Computed values

Task: estimate the HISS result for P on Si's site near the interface of HfO2 on Si(001) (3.1 Å into the Si from interface 1, the upper (001) face of Si against HfO2) (remark: one site in one model; one charge is only metastable; the same calculation in HSE06 missed its lab check).
Answer: transition level above valence band of Si (+1/0) 1.47 eV and transition level above valence band of Si (0/-1) 1.72 eV

Task: estimate the r2SCAN meta-GGA result for interstitial O near the HfSiO4/Si(001) interface (0.8 Å into the Si from interface 2, the lower (001) face of Si against HfSiO4, bonded to 2 Si at charge 0, bonded to 1 Hf + 1 Si at charge -2) (remark: one site in one model; one charge is only metastable; includes a wider rearrangement of the stack; the defect moves or rebonds away from this site; its depth differs with its charge; the same calculation in HSE06 missed its lab check).
Answer: transition level above valence band of Si (0/-2) 0.90 eV and transition level above valence band of Si (-1/-2) -0.25 eV

Q: What does TASK give for interstitial Si near the interface of SiO2 on Si(001) (model 3) (5.4 Å into the Si from interface 1, bonded to 4 Si at charge +2, bonded to 4 Si at charge -1) (remark: one site in one model; a metastable level in HSE06; its depth differs with its charge; the same calculation in HSE06 missed its lab check)?
A: The transition level above valence band of Si (+2/+1) is 0.38 eV.

Q: What does TASK give for a near-interfacial V_Si center in a Si4O5N2-on-Si(001) stack (3.4 Å into the Si from interface 1) (remark: one site in one model; one charge is only metastable; a nearby site is lower; a lower state of another sort isn't counted; the same calculation in HSE06 missed its lab check)?
A: The transition level above valence band of Si (+2/+1) is -0.42 eV.